Simulation summary

formula; symmetry; theory; atomic volume [Å³/atom]
Cu2ScAlS4; I-42m; PBE0; 19.9